Task: estimate the r²SCANh result for Sr8Ta15AsO48 [P1].
Answer: calculated band gap with spin-orbit coupling 4.59 eV, density 7.58 g/cm³ and energy above competing phases 13 meV/atom

Q: What does r²SCAN0 give for triclinic F<sub>48</sub>Ga<sub>7</sub>PdRh<sub>8</sub> [No. 2]?
A: The formation energy is -2.4 eV per atom.